Simulation summary

* monoclinic ZnPbHg6Te8 (zinc lead mercury telluride) (Pm): GGA-PBEsol mean distance from the Te site to its 4 nearest neighbours 2.839 Å